| crystal | symmetry | system | functional | remark | result |
|---|---|---|---|---|---|
| Pb₀.₇₄₃Ba₀.₂₅₇Te | Fm3̄m | random substitutional alloy | r2SCAN+rVV10 | - | volume 36.5 Å³/atom |
| AgMg₂InS₄ | I4̄2m | (001) slab, terminated by half a plane of Mg over 2 S | r2SCAN | - | azimuthally averaged tensile surface stress -0.3 N/m |
| Bi3TaO7 | P-1 | F on O's site, site 2i at 0.47 0.38 0.69, in the growth that favours it most | r2SCAN with HSE06 band edges | further charges may be stable | E_f(q = +1, EF = E_VBM) -1.79 eV |
| TlRuBr₆ | C2/m | - | r2SCAN+rVV10 | - | calculated monolayer energy gap 0.50 eV; calculated energy gap of an isolated layer including spin–orbit effects 0.50 eV |
| SrHf₀.₃₇₅Zr₀.₆₂₅O₃ | I4/mcm | random substitutional alloy | r2SCAN | The cell didn't keep the structure that is given, since the atoms of one kind of site moved 0.36 Å together, so its values are those of a distorted form | mean Hf–O bond distance in the given structure 2.08 Å; mean Zr–O bond distance in the given structure 2.10 Å |
| BaMg₂Bi₂ | P3̄m1 | hydrogen interstitial defect (Hᵢ) | r2SCAN+rVV10 with HSE06 band edges | - | charge-state transition level (1+/1−) referenced to the VBM 0.17 eV; charge-state transition level (1+/1−) under the CBM 0.96 eV |
| Ba₁₅SrCa₄ | P4/mmm | (001) slab, terminated by BaSr over 2 Ba and, on the other side, terminated by 2 Ba over BaCa, 2 Ba and BaCa | r2SCAN | - | mean specific surface energy 0.33 J/m²; directionally averaged mean tensile surface stress f 0.5 N/m |
| ThPtSn | F-43m | (100) surface, ending in Pt over ThSn, from the bulk band edges | HSE06 | - | ionisation energy 4.66 eV |
| LaAt3 | Cmcm | - | r2SCAN+rVV10 | - | energy cost of exfoliation per unit area (ΔE_exf) 15.3 meV/Å²; energy cost per atom of exfoliating a layer 89 meV per atom; monolayer ionization potential 5.73 eV; monolayer electron affinity χ 3.58 eV |
| V₂WO₈ | Cm | oxygen vacancy defect (Va_O), at (0.0, 0, 0.62), Wyckoff 2a | r2SCAN with HSE06 band edges | further charges may be stable | PL FWHM (300 K, hole capture, initial charge +1) 0.61 eV |
| ZnAs₂ | P4₃2₁2 | hydrogen interstitial defect (Hᵢ) | HSE06 | - | charge-state transition level (1+/1−) referenced to the VBM 1.21 eV; charge-state transition level (1+/1−) under the CBM 0.52 eV |
| La₂Si₂O₇ | C2/m | substitutional zirconium on the lanthanum site (Zr_La), defect formation energy minimized over growth conditions | r2SCAN with HSE06 band edges | further charges may be stable | formation energy ΔEf with the Fermi level at the center of the bandgap -0.47 eV |
| cubic K₂Sn₂O₃ | - | (110) slab, terminated by half a plane of K₂Sn₂ over O | r2SCAN | - | mean specific surface energy 0.66 J/m²; depth of empty surface states below the conduction band minimum 1.32 eV; directionally averaged mean tensile surface stress f 0.2 N/m |
| Ruddlesden-Popper Ba₂SnO₄ | - | (001) slab, terminated by O over Ba, from the bulk band edges | r2SCAN | - | ionisation energy 4.03 eV |
| Rb₃Pr₃P₄S₁₆ | P1̄ | small electron polaron | r2SCAN+rVV10 | - | self-trapping energy EST 0.25 eV; energy level below the conduction band minimum 1.19 eV; lattice deformation energy 0.94 eV; activation energy for hopping 0.10 eV |
| kyawthuite (BiSbO4) | C2/c | interstitial H | r2SCAN with HSE06 band edges | - | no. of unpaired electrons for defect charge +1 0.00; no. of unpaired electrons for defect charge 0 1; no. of unpaired electrons for defect charge -1 0.00 |
| Ag₂CdSnSeS₃ | Cm | hydrogen interstitial defect (Hᵢ), defect formation energy minimized over growth conditions | r2SCAN+rVV10 with HSE06 band edges | - | E_f(q = +1, EF = E_VBM) 0.48 eV; E_f(q = 0, EF = E_VBM) 1.58 eV; E_f(q = -1, EF = E_VBM) 2.89 eV |
| Hf₀.₆₂₅Sn₀.₃₇₅O₂ | Pbcn | random substitutional alloy | r2SCAN | - | formation enthalpy -3.04 eV per atom |
| Sr2CeO4 | Pbam | (010) surface, ending in O over Sr, from the bulk band edges | HSE06 | - | ionisation energy 4.99 eV |
| NaLi₂Ru₆O₁₂ | P6̄ | (112̄0) slab, terminated by O over O and O | r2SCAN | - | WF 6.06 eV |
| Ta₃NbC₄ | Cmmm | (010) slab, terminated by Ta₂C₂ over TaNbC₂ | r2SCAN | - | WF 3.63 eV |
| Cd₂ZnS₃ | Imm2 | substitutional lithium on the zinc site (Li_Zn) | HSE06 | further charges may be stable | charge-state transition level (1+/1−) referenced to the VBM 0.35 eV; charge-state transition level (1+/1−) under the CBM 2.01 eV |
| MoF₃ | R3̄c | (011̄2) slab, terminated by half a plane of F over F and Mo, from the bulk band edges | HSE06 | - | CBM depth below vacuum 2.94 eV |
| MnGa₂F₆ | C2/c | (010) slab, terminated by 2 F over 2 F and 2 Ga | r2SCAN+U | - | local moment on the manganese atoms nearest the surface 4.23 μB |